crystal; symmetry; system; functional; remark; result
rhombohedral LaAlO₃; R3̄c, no. 167; Al vacancy (V_Al), N↑ − N↓ equivalent to 2 μB at q = +1 and 1 μB at q = 0, higher-lying local minimum at q = 0; DFT-r2SCAN; "the same atoms are lower as another defect; such energies were too low in their lab check"; "vertical emission energy if radiative (electron capture at charge +1) 3.30 eV; vertical photoionization energy (hole release from charge +1) 1.09 eV"
rutile TiO₂; -; Re dopant on a Ti site (Re_Ti), net spin moment: 0 μB for charge +3, 1 μB for charge +2; DD-r2SCAN; "depends on the cell's size; the host also self-traps holes; such values missed their lab check"; "vertical emission energy if radiative (hole capture at charge +2) 0.90 eV; vertical photoionization energy (hole release from charge +3) 2.85 eV"
hexagonal La2O3; P-3m1; Cr on La's site, net spin 2 μB at charge +1 and 3 μB at charge 0; DFT-r2SCAN; such energies were too low in their lab check; "vertical emission energy if radiative (electron capture at charge +1) 0.39 eV; vertical photoionization energy (electron release from charge 0) 3.19 eV"
β-Ga2O3; C2/m; Mg on Ga's site next to a vacancy of Ga, on the Ga site with 4 O neighbours at a mean 1.84 Å and the Ga site with 6 O neighbours at a mean 2.00 Å, net spin 2 μB at charge -2 and 1 μB at charge -3, in a metastable form at charge -3; DFT-HSE06; "the pair isn't bound at some charges; the host also self-traps holes; its two charges lie on unlike sites; such energies were too low in their lab check"; "vertical emission energy if radiative (hole capture at charge -3) 1.38 eV; vertical photoionization energy (hole release from charge -2) 3.92 eV"
monoclinic ZrO₂; P2₁/c, no. 14; La dopant on a Zr site (La_Zr), net spin moment: 1 μB for charge 0, 0 μB for charge -1; DD-r2SCAN; "the same atoms are lower as another defect; such values missed their lab check"; vertical emission energy if radiative (electron capture at charge 0) 3.25 eV
bixbyite In₂O₃; Ia3̄, no. 206; vacancy–Hf defect pair (V_O–Hf_In), In site with O coordination number 6 and average bond distance 2.19 Å, supercell moment 0 μB for charge +3, 1 μB for charge +2; HISS; "the pair isn't bound at some charges; the host also self-traps holes; such values missed their lab check"; vertical emission energy if radiative (hole capture at charge +2) 2.02 eV
ordered Hf₀.₅Zr₀.₅O₂; Pc, no. 7; H–Sc defect pair (Hᵢ–Sc_Hf), net spin moment: 0 μB for charge 0, 1 μB for charge -1; DFT-HSE06; "one charge is never the lowest (negative U); the host also self-traps holes; such energies were too low in their lab check"; vertical emission energy if radiative (hole capture at charge -1) 4.29 eV
β-Si₃N₄; P6₃/m, no. 176; H–vacancy defect pair (Hᵢ–V_Si), N↑ − N↓ equivalent to 0 μB at q = -1 and 1 μB at q = -2, higher-lying local minimum at q = -2; DFT-HSE06; "a lower electronic state was found; one charge is never the lowest (negative U); such energies were too low in their lab check"; "vertical emission energy if radiative (electron capture at charge -1) 0.08 eV; vertical photoionization energy (electron release from charge -2) 5.58 eV; vertical emission energy if radiative (hole capture at charge -2) 0.18 eV; vertical photoionization energy (hole release from charge -1) 5.69 eV"
tetragonal HfSiO₄; I4₁/amd, no. 141; Cu dopant on a Hf site (Cu_Hf), net spin moment: 1 μB for charge -2, 0 μB for charge -3; HISS; such values missed their lab check; "vertical emission energy if radiative (electron capture at charge -2) 1.20 eV; vertical photoionization energy (electron release from charge -3) 3.38 eV; vertical emission energy if radiative (hole capture at charge -3) 4.82 eV; vertical photoionization energy (hole release from charge -2) 7.01 eV"
monoclinic HfO₂; -; Ta–N defect pair (Ta_Hf–N_O), O site with Hf coordination number 4 and average bond distance 2.20 Å, supercell moment 0 μB for charge 0, 1 μB for charge -1; DD-r2SCAN; "the host also self-traps holes; such values missed their lab check"; "vertical emission energy if radiative (hole capture at charge -1) 4.56 eV; vertical photoionization energy (hole release from charge 0) 6.33 eV"
wurtzite AlN; P6₃mc, no. 186; H–Be defect pair (Hᵢ–Be_Al), net spin moment: 1 μB for charge -1, 0 μB for charge -2; HISS; "one charge is never the lowest (negative U); the pair isn't bound at some charges; such values missed their lab check"; "vertical emission energy if radiative (electron capture at charge -1) 1.49 eV; vertical photoionization energy (electron release from charge -2) 4.70 eV; vertical emission energy if radiative (hole capture at charge -2) 1.92 eV; vertical photoionization energy (hole release from charge -1) 5.13 eV"
tetragonal SrTiO3; I4/mcm; Ag on Ti's site, net spin 0 μB at charge +1 and 1 μB at charge 0; DFT-HSE06; "the same atoms are lower as another defect; one charge is never the lowest (negative U); depends on the cell's size; may include a distortion of the host itself; such energies were too low in their lab check"; "vertical emission energy if radiative (electron capture at charge +1) 1.26 eV; vertical photoionization energy (hole release from charge +1) 2.09 eV"
rock salt MgO; -; Pd dopant on a Mg site (Pd_Mg), net spin moment: 1 μB for charge +1, 2 μB for charge 0; DFT-r2SCAN; such energies were too low in their lab check; "vertical emission energy if radiative (electron capture at charge +1) 2.66 eV; vertical photoionization energy (electron release from charge 0) 5.31 eV; vertical emission energy if radiative (hole capture at charge 0) 0.39 eV; vertical photoionization energy (hole release from charge +1) 3.03 eV"
cubic C; Fd3̄m, no. 227; Na at a substitutional site (Na_C), net spin moment: 2 μB for charge -1, 1 μB for charge -2; HISS; "the spin is unsure; such values missed their lab check"; "vertical emission energy if radiative (electron capture at charge -1) 1.37 eV; vertical photoionization energy (electron release from charge -2) 1.70 eV; vertical emission energy if radiative (hole capture at charge -2) 4.32 eV; vertical photoionization energy (hole release from charge -1) 4.65 eV"
alpha-GaN; -; P–Ca defect pair (P_N–Ca_Ga), N↑ − N↓ equivalent to 1 μB at q = +2 and 0 μB at q = +1, higher-lying local minimum at q = +1; DD-r2SCAN; "it has rearranged away from the named sites; one charge is never the lowest (negative U); such values missed their lab check"; "vertical emission energy if radiative (electron capture at charge +2) 1.91 eV; vertical photoionization energy (electron release from charge +1) 3.42 eV; vertical emission energy if radiative (hole capture at charge +1) 0.27 eV; vertical photoionization energy (hole release from charge +2) 1.78 eV"
cubic Y2O3; Ia-3; Si on Y's site, on the Y site with 6 O neighbours at a mean 2.28 Å, net spin 1 μB at charge 0 and 0 μB at charge -1, in a metastable form at charge -1; DFT-r2SCAN; "one charge is never the lowest (negative U); a lower electronic state was found; one charge would lose its carrier to a band; the host also self-traps holes; such energies were too low in their lab check"; vertical emission energy if radiative (hole capture at charge -1) 4.05 eV
4H-SiC; -; Si–Mg defect pair (Si_C–Mg_Si), on the hexagonal site of Si and the quasi-cubic site of C, magnetic moment 2 μB at charge +2 and 1 μB at charge +1, metastable configuration at charge +2; DFT-HSE06; "it has rearranged away from the named sites; one charge is never the lowest (negative U); such energies were too low in their lab check"; "vertical emission energy if radiative (electron capture at charge +2) 1.60 eV; vertical photoionization energy (electron release from charge +1) 2.93 eV; vertical emission energy if radiative (hole capture at charge +1) 0.21 eV; vertical photoionization energy (hole release from charge +2) 1.54 eV"
α-Al₂O₃; R3̄c, no. 167; Li dopant on an Al site (Li_Al), net spin moment: 0 μB for charge 0, 1 μB for charge -1; DD-r2SCAN; "a lower electronic state was found; such values missed their lab check"; "vertical emission energy if radiative (electron capture at charge 0) 2.40 eV; vertical photoionization energy (hole release from charge 0) 7.75 eV"
alpha-quartz SiO₂; P3₂21, no. 154; C–Al defect pair (C_Si–Al_Si), net spin moment: 2 μB for charge +1, 1 μB for charge 0; DFT-r2SCAN; such energies were too low in their lab check; "vertical emission energy if radiative (electron capture at charge +1) 5.94 eV; vertical photoionization energy (hole release from charge +1) 0.67 eV"
zinc-blende GaAs; F-43m; interstitial W, net spin 3 μB at charge +3 and 2 μB at charge +2; HISS; such values missed their lab check; "vertical emission energy if radiative (electron capture at charge +3) 1.39 eV; vertical photoionization energy (hole release from charge +3) 0.33 eV"
diamond cubic Si; Fd-3m; Te on Si's site next to interstitial O, net spin 0 μB at charge +2 and 1 μB at charge +1; DFT-HSE06; such energies were too low in their lab check; "vertical emission energy if radiative (electron capture at charge +2) 0.34 eV; vertical photoionization energy (electron release from charge +1) 0.40 eV; vertical emission energy if radiative (hole capture at charge +1) 0.74 eV; vertical photoionization energy (hole release from charge +2) 0.80 eV"
B4 ZnO; -; Bi dopant on a Zn site (Bi_Zn), net spin moment: 0 μB for charge +3, 1 μB for charge +2; DFT-r2SCAN; "one charge would lose its carrier to a band; such energies were too low in their lab check"; "vertical emission energy if radiative (electron capture at charge +3) 1.15 eV; vertical photoionization energy (hole release from charge +3) 0.11 eV"
zinc blende GaP; -; Mo dopant on a Ga site (Mo_Ga), net spin moment: 2 μB for charge +1, 1 μB for charge 0; DD-r2SCAN; such values missed their lab check; "vertical emission energy if radiative (electron capture at charge +1) 1.24 eV; vertical photoionization energy (electron release from charge 0) 1.42 eV; vertical emission energy if radiative (hole capture at charge 0) 0.93 eV; vertical photoionization energy (hole release from charge +1) 1.11 eV"